Computed values

At the r2SCAN meta-GGA level, the strontium iridium indium germanide Sr₂Ir₄InGe₃ in P4̄m2 shows an E_f of -0.6 eV per atom. According to r2SCAN meta-GGA, SrMgNiPdSi₂ in P2₁/m has an E_f of -0.6 eV per atom. According to r2SCAN+rVV10, Al₂B₂N₃As in P3m1 has an E_f of -0.4 eV per atom. At the RPA@r2SCAN level, TiVS2 in P-31m shows an E_f of -1.4 eV per atom. At the revTPSS level, intermetallic MgIrSn₂ in Cmcm (remark: doubtful: it includes the strain energy of another functional's geometry) shows an E_f of -0.4 eV per atom. At the HSE06 hybrid DFT level, ordered Cs₀.₇₅Na₀.₂₅NbO₃ in Im3̄m shows an E_f of -2.4 eV per atom. At the SCAN level, the potassium iridium selenide KIrSe₂ in R3̄m shows an E_f of -0.8 eV per atom. According to DFT (PBEsol), intermetallic CaMgNi₄ in F4̄3m has an E_f of -0.2 eV per atom. According to DFT-LDA, Co2Ni2GeSi in P4mm (remark: doubtful) has an E_f of -0.4 eV per atom. According to SOGGA11, the magnesium zirconium selenide MgZrSe₂ in P6₃/mmc has an E_f of -1.4 eV per atom. At the DFT (PBEsol) level, ordered Hg₀.₈Cd₀.₂Se₀.₈Te₀.₂ in Imm2 shows an E_f of -0.2 eV per atom. According to DFT (PBEsol), the rubidium iridium bromide Rb₂IrBr₅ in P4/mmm has an E_f of -1.1 eV per atom.